{"formula": "O vacancy with added 2 H near the interface of SiO2 on Si(001) (model 2)", "case": "a-SiO2 side of interface 1, d = 1.4 Å", "xc": "HISS", "remark": "one site in one model; a metastable level in HSE06; the passivant doesn't stay bonded at the defect; the same calculation in HSE06 missed its lab check", "E(+2/+1) − EV, with EV of Si [eV]": 0.81}
{"formula": "near-interfacial V_Si center in a HfSiO4-on-Si(001) stack", "case": "interface 1: upper (001) face of Si next to HfSiO4, distance into Si: 4.6 Å, site coordination: 4 Si", "xc": "TASK", "remark": "one site in one model; one charge is only metastable; a nearby site is lower; a lower state of another sort isn't counted; not converged with the cell's size; the same calculation in HSE06 missed its lab check", "E(+2/+1) − EV, with EV of Si [eV]": -0.37, "E(+1/0) − EV, with EV of Si [eV]": -0.19}
{"formula": "missing O atom near the interface of an Al2O3 film on Si(001)", "case": "bottom Si(001)/a-Al2O3 interface #2, 2.3 Å into the a-Al2O3, site bonded to 3 Al", "xc": "r²SCAN", "remark": "one site in one model; one charge is only metastable; the glass itself may hold the carrier; includes a wider rearrangement of the stack; not converged with the cell's size; a lower structure may be missing; the same calculation in HSE06 missed its lab check", "E(+2/+1) − EV, with EV of Si [eV]": 0.92}
{"formula": "interstitial H near the interface of ZrO2/SiO2 on Si(001)", "case": "0.3 Å into the amorphous SiO2 from interface 4, the lower (001) face of Si against SiO2, bonded to 1 O at charge +1, bonded to 1 Si at charge -1", "xc": "HSE06", "remark": "one site in one model; one charge is only metastable; its depth differs with its charge; this method missed its lab check", "E(0/-1) − EV, with EV of Si [eV]": -0.29, "depth of the (0/-1) transition level below the Si conduction band edge [eV]": 1.42, "ε(0/-1) − E_VBM, a-ZrO2 [eV]": 3.01, "Ec − E(0/-1), amorphous ZrO2 [eV]": 2.05, "ε(0/-1) − E_VBM, a-SiO2 [eV]": 3.48, "Ec − E(0/-1), amorphous SiO2 [eV]": 3.99}